1. Ti3NbIn2N2 (P3m1): r²SCAN field gradient Vzz (Nb) 3.65 ×10²¹ V/m², field gradient's asymmetry (Nb) 0.00, quadrupole coupling size (Nb) 28.3 MHz, highest NQR line (Nb) 4.71 MHz
2. Ca8As5Se (I-4): r2SCAN+rVV10 shear modulus 29.2 GPa, Young's modulus 73.5 GPa, Poisson ratio 0.26, density 3.67 g/cm³, hydrostatic bulk modulus 50.3 GPa, universal anisotropy index 0.33